Calculated properties

crystal & symmetry & system & theory & calculated smallest direct gap [eV] \\
\hline
TaRbP2O8 & No. 12 & - & HSE06 hybrid DFT & 5.120 \\
ordered Zn0.4Cd0.6S0.6Se0.4 & No. 44 & - & HSE06 hybrid DFT & 1.966 \\
C2H7N3S2 & P-1 & at 2 GPa & DD-r²SCANH & 3.155 \\
BaSiF6 & No. 225 & - & r2SCAN meta-GGA & 7.773 \\